Relaxed structures from a DFT study of an ordered monolayer of the alcohol C10H5F17O (R-OH → RO* + ½ H2, R = 1H,1H,2H,2H-perfluorodecyl) on bare Ir(111)

They can include metastable forms, forms that only their symmetry keeps from distorting, and reference structures, such as a clean host or a free molecule. Many lattices were held, and may come from another functional. Learned potentials proposed many of the starting structures, and made any amorphous part.

A slab (20 C, 34 F, 8 H, 40 Ir and 2 O atoms), relaxed in rev-vdW-DF2 with the first 20 atoms held:
104
Lattice="1.3555 11.7386 0 -5.4218 0 0 0 0 42" pbc="T T F"
Ir -2.711 1.565 1
Ir 0 1.565 1
Ir -4.066 3.913 1
Ir -1.355 3.913 1
Ir -2.711 6.261 1
Ir 0 6.261 1
Ir -4.066 8.608 1
Ir -1.355 8.608 1
Ir -2.711 10.956 1
Ir 0 10.956 1
Ir -4.066 0.782 3.213
Ir -1.355 0.782 3.213
Ir -2.711 3.13 3.213
Ir 0 3.13 3.213
Ir -4.066 5.478 3.213
Ir -1.355 5.478 3.213
Ir -2.711 7.826 3.213
Ir 0 7.826 3.213
Ir -4.066 10.173 3.213
Ir -1.355 10.173 3.213
Ir -4.074 2.345 5.419
Ir -1.378 2.335 5.442
Ir -2.719 4.698 5.419
Ir -0.007 4.708 5.445
Ir -4.078 7.039 5.443
Ir -1.35 7.037 5.435
Ir 0.002 9.383 5.416
Ir -4.059 11.731 5.42
Ir -1.353 11.736 5.407
Ir -2.709 9.405 5.452
Ir -0.045 1.59 7.594
Ir -4.056 3.907 7.614
Ir -1.383 3.895 7.615
Ir -2.707 6.253 7.612
Ir -4.049 8.619 7.623
Ir -1.345 8.614 7.618
Ir 0.044 10.925 7.596
Ir -2.721 1.549 7.679
Ir 0.006 6.257 7.711
Ir -2.673 10.949 7.674
O -3.324 0.361 9.393
O 0.103 6.045 9.689
H -5.198 1.241 9.795
H -1.84 6.773 10.024
C -4.287 0.858 10.332
H -3.268 2.762 10.496
H -0.015 8.556 10.453
C -0.885 6.562 10.559
H -4.609 0.004 10.952
C -3.671 1.977 11.162
C -0.341 7.835 11.224
F -0.288 3.215 11.312
H -1.096 5.788 11.317
F -2.323 9.164 11.293
H -2.846 1.587 11.779
H 0.535 7.574 11.837
C -4.718 2.603 12.065
C -1.388 8.509 12.085
F -3.656 4.707 12.255
F -0.236 10.564 12.327
F 0.076 1.626 12.813
F -2.092 7.573 12.82
C -4.12 3.676 13.032
C -0.782 9.55 13.08
F -0.728 4.847 13.508
F -2.807 10.756 13.472
F -3.055 3.101 13.673
F 0.227 8.926 13.763
C 0.337 4.245 14.128
C -1.765 10.163 14.137
F -2.101 0.564 14.295
F -3.995 6.35 14.329
F -0.116 3.201 14.873
F -2.25 9.148 14.903
C -4.437 5.305 15.087
C -1.117 11.246 15.077
F -4.438 0.736 15.63
F -0.899 6.688 15.573
F -3.369 4.735 15.722
F -0.003 10.716 15.661
C -3.417 0.046 16.217
C 0.012 5.875 16.185
F -1.988 1.941 16.556
F -3.74 7.511 16.722
F -0.651 4.851 16.789
F -2.58 10.735 16.916
C -2.688 0.991 17.244
C 0.76 6.69 17.304
F -0.648 8.612 17.44
F -4.418 2.614 17.548
F -1.812 0.239 17.974
F -4.015 5.805 18.119
C -3.649 1.725 18.24
C -0.188 7.568 18.186
F -1.25 6.81 18.595
F -4.465 0.809 18.841
F -2.064 3.427 18.862
F -3.818 8.854 19.137
C -2.931 2.527 19.378
C 0.482 8.172 19.464
F -0.392 9.026 20.043
F -3.874 3.189 20.087
F -2.263 1.703 20.212
F 0.796 7.209 20.355

A slab (20 C, 34 F, 8 H, 40 Ir and 2 O atoms), relaxed in rev-vdW-DF2 with the first 20 atoms held:
104
Lattice="-8.1328 -4.6954 0 1.3555 -7.0432 0 0 0 42" pbc="T T F"
Ir -6.777 -10.174 1
Ir -5.422 -7.826 1
Ir -2.711 -7.826 1
Ir -6.777 -5.478 1
Ir -4.066 -5.478 1
Ir -1.355 -5.478 1
Ir -5.422 -3.13 1
Ir -2.711 -3.13 1
Ir 0 -3.13 1
Ir -1.355 -0.783 1
Ir -6.777 -8.608 3.213
Ir -4.066 -8.608 3.213
Ir -5.422 -6.261 3.213
Ir -2.711 -6.261 3.213
Ir 0 -6.261 3.213
Ir -6.777 -3.913 3.213
Ir -4.066 -3.913 3.213
Ir -1.355 -3.913 3.213
Ir -2.711 -1.565 3.213
Ir 0 -1.565 3.213
Ir -5.425 -9.394 5.41
Ir -2.718 -9.381 5.442
Ir -6.775 -7.046 5.403
Ir -4.059 -7.045 5.428
Ir -1.374 -7.048 5.441
Ir 1.354 -7.042 5.412
Ir -2.721 -4.691 5.416
Ir -1.357 -2.345 5.415
Ir -5.446 -4.708 5.457
Ir -0.006 -4.672 5.454
Ir -6.773 -10.181 7.623
Ir -5.39 -7.861 7.589
Ir -0.012 -7.799 7.577
Ir -4.058 -5.468 7.621
Ir -1.357 -5.453 7.617
Ir -5.44 -3.153 7.625
Ir -2.712 -3.138 7.62
Ir -2.698 -7.821 7.715
Ir -6.757 -5.506 7.695
Ir 0.022 -3.131 7.665
O -7.639 -6.646 9.385
O -2.643 -7.697 9.703
H -2.758 -2.34 9.868
H -6.037 -7.86 10.016
C -6.897 -7.293 10.441
H -0.4 -4.015 10.44
H -3.826 -9.9 10.515
C -2.026 -8.685 10.493
F -6.657 -10.268 11.102
H -6.501 -6.504 11.097
F -3.415 -4.585 11.136
C -3.097 -9.485 11.236
H -1.338 -8.185 11.2
C 0.259 -3.521 11.177
H -3.637 -8.824 11.931
H -0.375 -2.932 11.857
C -7.183 -9.316 11.96
C -3.835 -3.592 12.001
F -1.098 -5.781 12.21
F -5.931 -4.613 12.356
F -6.124 -8.807 12.689
F -2.712 -3.156 12.69
F -4.032 -6.456 13.033
C -0.034 -5.327 12.951
C -4.81 -4.211 13.042
F -0.567 -0.518 12.963
C 0.499 -6.523 13.811
F -0.468 -4.357 13.809
C -4.292 -5.419 13.887
F -5.153 -3.205 13.898
F -1.636 -7.484 14.257
F -6.495 -10.815 14.44
F -6.427 -6.355 14.354
F -3.138 -5.037 14.504
C -0.515 -7.042 14.906
C -5.298 -5.917 14.99
F -1.013 -2.21 15.021
F -4.421 -8.116 15.1
F -0.838 -6.006 15.726
F -5.609 -4.87 15.801
C -1.338 -1.158 15.82
C -4.757 -7.07 15.902
F -3.482 -2.106 16.288
F -6.899 -8.024 16.354
F -0.22 -0.708 16.464
F -3.645 -6.613 16.55
C -2.352 -1.662 16.916
C -5.772 -7.581 16.99
F -1.504 -3.889 17.003
F -4.917 -9.803 17.064
F -1.311 -7.665 17.74
F -6.089 -6.543 17.816
C -1.816 -2.833 17.805
C -5.238 -8.755 17.873
F -3.917 -3.888 18.329
F 0.784 -5.108 18.371
F -4.123 -8.337 18.541
F -0.696 -2.413 18.465
C -6.23 -9.312 18.948
C -2.801 -3.378 18.893
F -5.608 -10.319 19.604
F -2.171 -4.37 19.565
F -6.571 -8.36 19.841
F -3.145 -2.414 19.773

A slab (20 C, 34 F, 8 H, 40 Ir and 2 O atoms), relaxed in rev-vdW-DF2 with the first 20 atoms held:
104
Lattice="1.3555 11.7386 0 -5.4218 0 0 0 0 42" pbc="T T F"
Ir -2.711 1.565 1
Ir 0 1.565 1
Ir -4.066 3.913 1
Ir -1.355 3.913 1
Ir -2.711 6.261 1
Ir 0 6.261 1
Ir -4.066 8.608 1
Ir -1.355 8.608 1
Ir -2.711 10.956 1
Ir 0 10.956 1
Ir -4.066 0.782 3.213
Ir -1.355 0.782 3.213
Ir -2.711 3.13 3.213
Ir 0 3.13 3.213
Ir -4.066 5.478 3.213
Ir -1.355 5.478 3.213
Ir -2.711 7.826 3.213
Ir 0 7.826 3.213
Ir -4.066 10.173 3.213
Ir -1.355 10.173 3.213
Ir -4.068 2.343 5.417
Ir -1.352 2.344 5.412
Ir -2.709 4.698 5.419
Ir 0.004 4.714 5.443
Ir -4.074 7.041 5.439
Ir -1.35 7.04 5.436
Ir -2.712 9.399 5.442
Ir 0 9.387 5.42
Ir -4.063 11.729 5.429
Ir -1.368 11.729 5.435
Ir -2.694 1.58 7.607
Ir -0.006 1.582 7.613
Ir -4.043 3.901 7.614
Ir -1.368 3.896 7.607
Ir -2.711 6.254 7.614
Ir -4.064 8.616 7.621
Ir -1.348 8.618 7.617
Ir 0.001 10.941 7.606
Ir -0.001 6.262 7.714
Ir -2.706 10.962 7.716
H 0.106 1.15 9.561
O 0.009 5.952 9.682
O -2.492 11.377 9.69
H -2.04 6.371 9.932
C -4.814 0.418 10.313
H -0.607 8.431 10.414
C -1.079 6.309 10.511
H 1.113 11.544 10.683
H -3.446 1.982 10.918
F -0.577 2.858 11.18
C -0.76 7.648 11.18
H -1.207 5.508 11.26
C -4.185 1.306 11.385
F -2.905 8.678 11.423
H 0.184 7.536 11.736
H -3.661 0.689 12.13
C 0.178 2.13 12.091
C -1.847 8.121 12.124
F -4.064 4.161 12.387
F -0.785 10.221 12.386
F -0.708 1.299 12.748
F -2.37 7.07 12.852
C -4.642 3.152 13.113
C -1.299 9.184 13.13
F -1.293 4.295 13.47
F -3.304 10.42 13.502
F -3.66 2.511 13.818
F -0.27 8.592 13.816
C -0.23 3.757 14.148
C -2.304 9.768 14.178
F -4.682 5.928 14.271
F -2.568 0.117 14.443
F -0.675 2.739 14.934
F -2.846 8.734 14.877
C 0.374 4.879 15.065
C -1.659 10.797 15.181
F -1.537 6.214 15.563
F -4.974 0.323 15.674
F -3.934 4.38 15.682
F -0.592 10.22 15.806
C -0.601 5.43 16.175
C -2.636 11.341 16.289
F -2.494 1.429 16.718
F -4.399 7.12 16.672
F -1.235 4.399 16.799
F -3.205 10.291 16.946
C 0.139 6.272 17.277
C -3.278 0.512 17.358
F -1.344 8.136 17.434
F -4.949 2.209 17.571
F -4.592 5.413 18.085
F -1.129 11.453 18.132
C -0.816 7.124 18.177
C -4.256 1.289 18.302
F -1.833 6.332 18.633
F -5.139 0.408 18.858
F -2.651 2.941 18.999
F 0.969 8.475 19.056
C -0.13 7.775 19.424
C -3.564 2.064 19.473
F -1.01 8.624 20.002
F -4.516 2.75 20.146
F -2.957 1.217 20.331
F 0.225 6.841 20.329

A slab (10 C, 17 F, 4 H, 24 Ir and 1 O atoms), relaxed in rev-vdW-DF2 with the first 12 atoms held:
56
Lattice="-1.3555 7.0432 0 -5.4218 0 0 0 0 42" pbc="T T F"
Ir -5.422 1.565 1
Ir -2.711 1.565 1
Ir -4.066 3.913 1
Ir -1.355 3.913 1
Ir -5.422 6.261 1
Ir -2.711 6.261 1
Ir -4.066 0.782 3.213
Ir -1.355 0.782 3.213
Ir -5.422 3.13 3.213
Ir -2.711 3.13 3.213
Ir -4.066 5.478 3.213
Ir -1.355 5.478 3.213
Ir -1.353 2.349 5.417
Ir -4.067 2.362 5.442
Ir -5.42 4.69 5.437
Ir -2.73 4.684 5.449
Ir -6.775 7.04 5.407
Ir -4.072 7.041 5.416
Ir -5.436 1.548 7.612
Ir -2.698 1.553 7.608
Ir -1.354 3.898 7.604
Ir -5.436 6.275 7.612
Ir -2.7 6.287 7.611
Ir -4.058 3.927 7.713
O -3.955 3.877 9.698
H -5.346 5.417 9.978
H -3.078 6.432 10.149
C -4.54 4.863 10.52
C -3.485 5.864 11.011
F -3.85 0.42 11.431
F -1.283 1.562 11.384
H -5.013 4.341 11.376
H -2.651 5.338 11.501
C -4.103 6.834 11.993
C -1.8 0.924 12.484
F -3.043 2.959 12.594
F -4.548 6.133 13.1
F -0.766 0.353 13.169
C -2.483 2.003 13.402
F -5.774 3.026 13.717
F -3.465 1.422 14.145
F -1.789 5.053 14.156
C -1.497 2.708 14.391
C -2.086 4.03 15.008
F -3.44 3.92 15.102
F -1.2 1.838 15.398
F -6.275 6.637 16.139
C -1.536 4.376 16.436
F -5.621 4.112 16.48
F -3.018 6.255 16.501
C -1.747 5.876 16.832
F -2.173 3.579 17.345
C -1.545 6.189 18.349
F -0.238 0.486 18.522
F -5.761 5.738 18.767
F -2.513 5.624 19.099

A slab (10 C, 17 F, 4 H, 24 Ir and 1 O atoms), relaxed in rev-vdW-DF2 with the first 12 atoms held:
56
Lattice="-1.3555 7.0432 0 -5.4218 0 0 0 0 42" pbc="T T F"
Ir -5.422 1.565 1
Ir -2.711 1.565 1
Ir -4.066 3.913 1
Ir -1.355 3.913 1
Ir -5.422 6.261 1
Ir -2.711 6.261 1
Ir -4.066 0.782 3.213
Ir -1.355 0.782 3.213
Ir -5.422 3.13 3.213
Ir -2.711 3.13 3.213
Ir -4.066 5.478 3.213
Ir -1.355 5.478 3.213
Ir -2.708 0.002 5.413
Ir 0 0.001 5.411
Ir -1.367 2.35 5.414
Ir -5.429 4.693 5.416
Ir -4.092 2.338 5.452
Ir -2.715 4.72 5.464
Ir -2.745 1.585 7.585
Ir -4.077 3.907 7.623
Ir -1.355 3.91 7.622
Ir -5.372 6.231 7.589
Ir -5.424 1.554 7.671
Ir -2.677 6.254 7.678
O -0.811 0.496 9.372
H -6.004 6.31 9.999
H -4.076 1.745 10.227
C -5.359 0.018 10.414
C -4.548 1.149 11.03
H -1.932 6.547 11.154
F -0.981 2.669 11.265
F -3.922 3.908 11.476
H -3.737 0.715 11.639
C -5.348 2.065 11.93
C -4.476 3.213 12.526
F -5.803 5.191 12.637
F -0.472 1.333 12.969
F -3.458 2.649 13.243
C -5.219 4.245 13.444
F -3.114 5.307 13.801
F -3.272 0.258 14.188
F -0.771 3.618 14.158
C -4.266 4.972 14.454
C -4.883 6.282 15.059
F -6.23 6.13 15.171
F -3.976 4.108 15.468
F -2.304 1.878 16.114
F -4.466 1.485 16.497
F -2.984 6.415 16.514
C -4.323 6.665 16.476
C -3.189 1.129 16.833
F -4.944 5.886 17.41
C -2.983 1.489 18.34
F -3.039 2.833 18.473
F -1.773 1.058 18.767
F -3.945 0.939 19.11

A slab (10 C, 17 F, 4 H, 24 Ir and 1 O atoms), relaxed in rev-vdW-DF2 with the first 12 atoms held:
56
Lattice="-1.3555 7.0432 0 -5.4218 0 0 0 0 42" pbc="T T F"
Ir -5.422 1.565 1
Ir -2.711 1.565 1
Ir -4.066 3.913 1
Ir -1.355 3.913 1
Ir -5.422 6.261 1
Ir -2.711 6.261 1
Ir -4.066 0.782 3.213
Ir -1.355 0.782 3.213
Ir -5.422 3.13 3.213
Ir -2.711 3.13 3.213
Ir -4.066 5.478 3.213
Ir -1.355 5.478 3.213
Ir -4.065 2.343 5.413
Ir -5.423 4.693 5.413
Ir -2.712 4.694 5.411
Ir -1.357 7.042 5.409
Ir -1.355 2.366 5.453
Ir -4.069 7.011 5.493
Ir -5.414 1.586 7.613
Ir -2.713 1.562 7.625
Ir -4.06 3.879 7.612
Ir -1.365 3.859 7.64
Ir -5.4 6.278 7.647
Ir -2.738 6.269 7.639
O -1.339 5.509 9.162
H -4.837 0.68 10.139
C -1.229 5.665 10.596
C -5.359 0.112 10.935
H -5.69 5.214 10.894
H -0.978 0.467 10.977
H -2.057 5.1 11.055
F -3.933 2.634 11.713
F -3.324 0.054 12.15
C -4.659 0.424 12.235
F -0.579 2.367 12.488
C -4.705 1.938 12.616
F -6.571 6.749 13.275
F -4.948 4.519 13.697
F -2.762 4.16 13.87
C -4.21 2.27 14.061
F -3.02 1.642 14.273
C -3.99 3.797 14.35
F -5.138 1.787 14.941
F -3.706 6.4 15.203
C -4.066 4.137 15.881
F -5.377 4.098 16.25
C -3.475 5.548 16.241
F -2.13 5.423 16.405
F -3.377 3.189 16.581
F -5.275 6.753 17.217
F -1.359 1.091 17.276
C -4.085 6.179 17.539
C -1.838 0.234 18.209
F -4.292 5.199 18.47
F -2.161 6.719 18.872
F -2.589 0.93 19.091

A slab (10 C, 17 F, 4 H, 28 Ir and 1 O atoms), relaxed in rev-vdW-DF2 with the first 14 atoms held:
60
Lattice="-5.4218 -4.6954 0 1.3555 -7.0432 0 0 0 42" pbc="T T F"
Ir -4.066 -10.174 1
Ir -2.711 -7.826 1
Ir 0 -7.826 1
Ir -4.066 -5.478 1
Ir -1.355 -5.478 1
Ir -2.711 -3.13 1
Ir 0 -3.13 1
Ir -4.066 -8.608 3.213
Ir -1.355 -8.608 3.213
Ir -2.711 -6.261 3.213
Ir 0 -6.261 3.213
Ir -4.066 -3.913 3.213
Ir -1.355 -3.913 3.213
Ir 0 -1.565 3.213
Ir -2.711 -9.396 5.408
Ir -4.065 -7.049 5.416
Ir -5.42 -4.698 5.416
Ir -2.693 -4.707 5.445
Ir -0.007 -4.704 5.438
Ir -1.357 -2.35 5.413
Ir -1.354 -7.026 5.451
Ir -4.055 -10.179 7.616
Ir -2.729 -7.851 7.609
Ir 0.014 -7.837 7.617
Ir -4.087 -5.484 7.619
Ir -2.718 -3.111 7.611
Ir -0.008 -3.119 7.614
Ir -1.376 -5.489 7.732
O -1.34 -5.338 9.712
H -2.33 -7.818 9.956
H -3.408 -5.519 10.012
C -2.432 -5.721 10.524
C -2.321 -7.205 10.885
F -3.387 -9.946 11.023
F -4.669 -7.539 11.127
H -1.358 -7.392 11.385
H -2.396 -5.091 11.432
C -3.451 -7.687 11.764
C -3.294 -9.19 12.167
F 1.003 -7.292 12.444
F -2.029 -9.347 12.674
F -0.16 -4.861 12.724
F -3.506 -6.935 12.923
C -4.319 -9.737 13.218
C -4.144 -11.26 13.572
F -4.205 -4.434 13.939
F -0.951 -2.307 14.008
F -0.952 -6.885 14.338
F -4.182 -9.011 14.364
C 0.344 -7.07 14.733
C -0.812 -1.535 15.125
F -4.97 -6.382 15.619
F -1.762 -4.377 15.563
F -1.739 -8.997 15.728
F 0.585 -6.323 15.848
C -1.821 -2.06 16.206
C -1.618 -3.554 16.626
F -0.401 -3.75 17.176
F -0.351 -8.344 17.334
F -2.562 -3.868 17.543

A slab (10 C, 17 F, 4 H, 28 Ir and 1 O atoms), relaxed in rev-vdW-DF2 with the first 14 atoms held:
60
Lattice="-5.4218 -4.6954 0 1.3555 -7.0432 0 0 0 42" pbc="T T F"
Ir -4.066 -10.174 1
Ir -2.711 -7.826 1
Ir 0 -7.826 1
Ir -4.066 -5.478 1
Ir -1.355 -5.478 1
Ir -2.711 -3.13 1
Ir 0 -3.13 1
Ir -4.066 -8.608 3.213
Ir -1.355 -8.608 3.213
Ir -2.711 -6.261 3.213
Ir 0 -6.261 3.213
Ir -4.066 -3.913 3.213
Ir -1.355 -3.913 3.213
Ir 0 -1.565 3.213
Ir -2.713 -9.398 5.412
Ir -4.071 -7.045 5.405
Ir -1.352 -7.041 5.409
Ir -5.421 -4.696 5.42
Ir -1.357 -2.353 5.424
Ir -2.737 -4.709 5.455
Ir -0.006 -4.669 5.462
Ir -4.065 -10.174 7.625
Ir -2.672 -7.851 7.588
Ir -0.04 -7.806 7.596
Ir -1.344 -5.472 7.623
Ir -2.729 -3.147 7.624
Ir -4.057 -5.504 7.688
Ir 0.014 -3.126 7.679
O -4.861 -6.54 9.392
H -3.483 -7.981 10.034
H -2.498 -5.614 10.11
C -4.029 -7.102 10.431
C -3.034 -6.072 10.964
F -0.136 -5.502 11.108
H -4.721 -7.447 11.22
F -1.478 -7.862 11.257
H -3.538 -5.268 11.523
C -2.017 -6.742 11.865
C -0.822 -5.816 12.256
F -3.255 -10.034 12.53
F 0.698 -7.582 12.769
F -1.345 -4.658 12.767
F -2.632 -7.168 13.028
C 0.191 -6.422 13.292
C -4.018 -10.186 13.656
F -4.499 -8.969 14.04
F -2.509 -2.526 14.082
F -0.489 -6.708 14.437
F -3.977 -4.915 14.417
C -3.106 -10.743 14.812
C -1.894 -9.821 15.199
F -0.314 -2.187 15.64
F -2.389 -8.645 15.685
F -1.757 -4.551 15.817
F -3.868 -10.906 15.931
C -2.297 -3.389 16.285
C -1.1 -2.47 16.702
F -0.179 -8.36 17.25
F -3.013 -3.657 17.415
F -0.358 -3.134 17.618

A slab (10 C, 17 F, 4 H, 28 Ir and 1 O atoms), relaxed in rev-vdW-DF2 with the first 14 atoms held:
60
Lattice="-5.4218 -4.6954 0 1.3555 -7.0432 0 0 0 42" pbc="T T F"
Ir -4.066 -10.174 1
Ir -2.711 -7.826 1
Ir 0 -7.826 1
Ir -4.066 -5.478 1
Ir -1.355 -5.478 1
Ir -2.711 -3.13 1
Ir 0 -3.13 1
Ir -4.066 -8.608 3.213
Ir -1.355 -8.608 3.213
Ir -2.711 -6.261 3.213
Ir 0 -6.261 3.213
Ir -4.066 -3.913 3.213
Ir -1.355 -3.913 3.213
Ir 0 -1.565 3.213
Ir -2.711 -9.396 5.408
Ir -4.065 -7.049 5.416
Ir -1.353 -7.028 5.45
Ir -5.419 -4.697 5.415
Ir -2.691 -4.706 5.445
Ir -0.007 -4.704 5.437
Ir -1.355 -2.349 5.415
Ir -4.053 -10.183 7.615
Ir -2.73 -7.852 7.608
Ir 0.014 -7.841 7.617
Ir -4.088 -5.486 7.62
Ir -2.717 -3.116 7.613
Ir -0.009 -3.121 7.615
Ir -1.376 -5.49 7.729
O -1.27 -5.39 9.708
H -2.667 -7.809 9.883
H -3.314 -5.442 10.159
C -2.327 -5.766 10.569
C -2.325 -7.279 10.806
F -3.957 -9.765 11.022
H -1.303 -7.624 11.021
H -2.159 -5.226 11.52
F -4.522 -7.223 11.72
C -3.238 -7.691 11.935
F -2.038 -9.73 12.136
C -3.321 -9.243 12.119
F 0.518 -7.089 12.538
F -2.793 -7.137 13.119
C -4.065 -9.731 13.41
F 0.085 -4.53 13.377
F -4.259 -4.769 13.504
C 1.262 -6.595 13.576
F -1.524 -2.095 14.061
F -3.412 -9.233 14.498
C 0.606 -7.053 14.933
F -0.653 -6.532 14.992
F -4.999 -6.771 15.137
C -0.843 -1.565 15.12
F -2.3 -4.159 15.606
F -4.075 -11.254 15.967
F -1.487 -8.589 16.447
C -1.563 -2.02 16.438
C -1.644 -3.572 16.631
F -0.41 -4.111 16.733
F -0.895 -1.515 17.515
F -2.32 -3.823 17.775
